Calculated properties

Formula; Theory; Distance to the nearest Hf atom (at its lowest site) [Å]; Height above the clean surface's outermost atom (at its lowest site) [Å]; Magnitude of its Hirshfeld spin moment (at its lowest site) [μB]; Energy in the hcp hollow less that in the fcc hollow [eV]
a single S adatom on Hf(0001); GGA-PBEsol; 2.51; 1.70; 0.00; 0.171